Calculated properties

HSEsol run on triclinic Sr₁₆CaZn₇P₁₆ (P1) finished: formation energy = -1.07 eV atom⁻¹
r2SCAN meta-GGA run on tetragonal Ga₂Te₅ (I4/m) finished: formation energy = -0.30 eV atom⁻¹
r2SCAN meta-GGA run on Sr3Bi5 (Fdd2), (011) surface finished: γ_surf = 0.36 J m-2
r2SCAN meta-GGA run on orthorhombic Sc₂ZrN (Immm) finished: volume = 18.4 Å³/atom
r2SCAN meta-GGA run on Zr7GeO16 (P1), (01-1) surface finished: γ_surf = 1.26 J m-2
r2SCAN meta-GGA run on hexagonal HfOsSi (P-62m) finished: bulk modulus = 236 GPa
r2SCAN+rVV10 run on rhombohedral Rh₃Se₈ (R-3), (11-20) face finished: γ_surf = 0.98 J m-2
r2SCAN meta-GGA run on SrHf3N4 (P63/mmc) finished: volume = 12.8 Å³/atom
r2SCAN meta-GGA run on monoclinic Pd₅Ge (C2/m) finished: volume = 15.0 Å³/atom
r2SCAN meta-GGA run on orthorhombic GaO (Pbca), neutral Ga vacancy (VGa), Ga-rich finished: defect formation energy = 5.71 eV
r2SCAN meta-GGA run on NaSr3RuO6 (R-3c) finished: magnetization M = 0.00 μB/atom
r2SCAN+rVV10 run on hexagonal TlCuTe (P-6m2), (0001) face finished: electron work function = 3.49 eV